Simulation summary

orthorhombic Ga1 K1 (Pnma, no. 62), neutral interstitial He, 32-atom cell
functional: hybrid DFT (HSE06)
computed ε(lowest unoccupied) − ε(highest occupied): 0.000 eV

YSc2N3 (P21/m)
functional: DFT (LDA)
computed ε(lowest unoccupied) − ε(highest occupied): 0.000 eV